Computed values

We ran ωB97X-D3(BJ) on gaseous Mo(vtms)(CO)4⁺ (doublet, cation of: tetracarbonyl(vinyltrimethylsilane)molybdenum) (remark: a structure keeps a stray imaginary mode) and found that its Hirshfeld partial charge on molybdenum is 0.39 e, its Hirshfeld charge on the vinyltrimethylsilane ligand is 0.35 e, its minimum Hirshfeld charge on a single CO ligand is 0.05 e, its most positive Hirshfeld charge on a single CO ligand is 0.10 e, its net Hirshfeld spin population at the Mo site is 0.71 and its Hirshfeld spin population on the vinyltrimethylsilane ligand is 0.06.